Q: What does r²SCAN+rVV10 give for an I atom (in I3Ti; bonded to Ti, and to Hf of the surface) of reacted TiI4 (split into I3Ti (on Hf and O) and I (on Hf)) on bare m-HfO2(-111) surface (adsorbed at an areal density of 0.76/nm²) (remark: other products may be lower)?
A: The iodine–titanium bond length is 2.75 Å, the interatomic distance of the I-Hf bond (adsorbate to substrate) is 3.09 Å and the vertical position with respect to the top non-H surface atom prior to adsorption is 1.7 Å.